Within r²SCAN+DMFT at 600 K with a fixed double counting, Fe5Ni4 (I4/mmm) is found to have a resistivity change with the assumed scattering rate scaled by 0.1 of 4 %, a S²σ (paramagnetic, DMFT, T = 600 K) of 0.0 μW/(cm K²) and a paramagnetic DMFT electronic thermal conductivity at 600 K of 17.1 W/m-K. orthorhombic VMnGa$_{5}$ (No. 65) (j: 1.0, double counting: fixed, bands: r2scan, kelvin: 600) was studied in r²SCAN+DMFT at 600 K with J = 1 eV and a fixed double counting, where its resistivity change with the assumed scattering rate scaled by 0.1 equals 1 %, its S²σ (paramagnetic, DMFT, T = 600 K) equals 0.3 μW/(cm K²) and its paramagnetic DMFT electronic thermal conductivity at 600 K equals 8.5 W/m-K. Within r²SCAN+DMFT at 600 K with a fixed double counting, orthorhombic Mn$_{3}$FeRh$_{2}$As$_{3}$ (No. 38) is found to have a resistivity change with the assumed scattering rate scaled by 0.1 of 2 %, a S²σ (paramagnetic, DMFT, T = 600 K) of 0.4 μW/(cm K²) and an electronic thermal conductivity at 600 K from DMFT of 6.66 W/m-K. Within r²SCAN+DMFT at 600 K with a fixed double counting, Fe3Co4Al (P4/mmm) is found to have a resistivity change with the assumed scattering rate scaled by 0.1 of 7 %, a S²σ (paramagnetic, DMFT, T = 600 K) of 0.7 μW/(cm K²) and an electronic thermal conductivity at 600 K from DMFT of 11.4 W/m-K. orthorhombic CaEr$_{2}$Fe$_{4}$Ge$_{4}$ (No. 71) was studied in r²SCAN+DMFT at 600 K with a fixed double counting, where its resistivity change with the assumed scattering rate scaled by 0.1 equals 5 % and its paramagnetic DMFT electronic thermal conductivity at 600 K equals 6.7 W/m-K. Within r²SCAN+DMFT at 600 K with a fixed double counting, monoclinic Fe$_{8}$Co$_{2}$Si (No. 12) is found to have a resistivity change with the assumed scattering rate scaled by 0.1 of 5 %, a S²σ (paramagnetic, DMFT, T = 600 K) of 0.0 μW/(cm K²) and a paramagnetic DMFT electronic thermal conductivity at 600 K of 14.5 W/m-K. Within r²SCAN+DMFT at 600 K with a fixed double counting, orthorhombic Sc$_{3}$CoGa$_{5}$ (No. 38) is found to have a resistivity change with the assumed scattering rate scaled by 0.1 of 84 %. Within r²SCAN+DMFT at 600 K with a fixed double counting, Heusler Co$_{2}$TiAl is found to have a resistivity change with the assumed scattering rate scaled by 0.1 of 54 %. tetragonal ErMn$_{2}$Ge$_{2}$ (No. 139) was studied in r²SCAN+DMFT at 600 K with a fixed double counting, where its resistivity change with the assumed scattering rate scaled by 0.1 equals 0.00 %, its S²σ (paramagnetic, DMFT, T = 600 K) equals 0.1 μW/(cm K²) and its paramagnetic DMFT electronic thermal conductivity at 600 K equals 5.3 W/m-K. HoFe2Si2 (I4/mmm) was studied in r²SCAN+DMFT at 600 K with a fixed double counting, where its resistivity change with the assumed scattering rate scaled by 0.1 equals 28 % and its paramagnetic DMFT electronic thermal conductivity at 600 K equals 13.3 W/m-K. trigonal Fe$_{2}$Co$_{3}$Al (No. 164) (j: 0.6, double counting: fixed, bands: r2scan, kelvin: 600) was studied in r²SCAN+DMFT at 600 K with J = 0.6 eV and a fixed double counting, where its resistivity change with the assumed scattering rate scaled by 0.1 equals 10 %, its S²σ (paramagnetic, DMFT, T = 600 K) equals 1.3 μW/(cm K²) and its paramagnetic DMFT electronic thermal conductivity at 600 K equals 11.4 W/m-K. Within r²SCAN+DMFT at 600 K, layered perovskite distrontium ruthenate (double counting: following, bands: r2scan, kelvin: 600) is found to have a resistivity change with the assumed scattering rate scaled by 0.1 of 37 % and a paramagnetic DMFT electronic thermal conductivity at 600 K of 6.1 W/m-K.